transition-state theory on HSE06-D3(BJ)//r2SCAN+rVV10 run on hydroxylated (101) surface of α-cristobalite SiO2, 4.9 OH nm⁻², all single silanols, reaction O-Co(iPr-amd)* + NH3 → O-Co(NH2)* + HiPr-amd (co-reactant's ligand exchange; following O-H* + Co(iPr-amd)2 → O-Co(iPr-amd)* + HiPr-amd; the grafted Co is bonded to one O and one OH of the surface; iPr-amd = N,N'-diisopropylacetamidinato), surface cell area 1.63 nm² (remark: r2SCAN+rVV10 missed its lab check on barriers; a barrierless path may exist; the products lie above the transition state; the reference surface isn't in its lowest form; the reference surface relaxed to a lower form) finished: log10 of the rate constant of crossing the barrier in s⁻¹ (from the adsorbed state, 400 °C) = 8.2